First-principles data

formula & symmetry & functional & calculated lowest direct bandgap [eV] \\
\hline
BiCu3O2(SeO3)2Cl & No. 59 & r²SCANh & 2.62 \\